| Formula | Case | Method | Remark | C_Q (e²qQ/h) of ¹⁷O [MHz] |
|---|---|---|---|---|
| amorphous InZnO_x (In/Zn = 1/1) | O atom (bonded to 2 In and 1 Zn; to 2 In and 2 Zn without the defect; 3.84 Å from the defect) at an O vacancy (charge +2; the missing O was bonded to 3 In; nearest metals In at 1.9 Å, In at 2.1 Å, In at 2.6 Å, Zn at 2.9 Å and Zn at 3.3 Å) | HSE06 on r2SCAN geometries | such values missed their lab check; a learned potential made the glass | 4.60 |